Simulation summary

| Crystal | Symmetry | Method | Remark | Energy relative to the composition-weighted average of In3GaSe3S and In3GaTe3S in their R3m forms [meV/atom] |
|---|---|---|---|---|
| In6Ga2Te3Se3S2 | Cm | MS1 | doubtful: it includes the strain energy of another functional's geometry | 4.438 |